First-principles data

When the reaction MoO(acac)2* → Mo(acac)2* + O* on Mo(111) (acac: acetylacetonate) is calculated with harmonic transition-state theory on optB88-vdW//rev-vdW-DF2 (remark: the same calculation in rev-vdW-DF2 missed its lab check on barriers), the log10 k_fwd (s⁻¹) at 200 °C is 5.6, the log10 k_fwd (s⁻¹) at 300 °C is 6.8, the log10 k_fwd (s⁻¹) at 400 °C is 7.7 and the log10 of the backward rate constant in site⁻¹ s⁻¹ at 300 °C and unit coverages is 6.7.